Simulation summary

HSE06 with spin–orbit coupling run on Sr2IrTaO6 (space group C2/m), hole-type charge carriers finished: S at carrier concentration 1e+18 cm⁻³ and T = 300 K = 728 μV K⁻¹, S at carrier concentration 1e+19 cm⁻³ and T = 300 K = 530 μV K⁻¹, S at carrier concentration 1e+20 cm⁻³ and T = 300 K = 333 μV K⁻¹, S at carrier concentration 1e+21 cm⁻³ and T = 300 K = 151 μV K⁻¹